V12Al3Sn (Pmmm, No. 47); hybrid DFT (HSE06); density of states within about 0.4 eV of the Fermi level: 0.917 states/eV per atom
Ca3Mg2Ga4 (C2/m), (110) surface, 12.4 Å film; hybrid DFT (HSE06); work function: 3.3 eV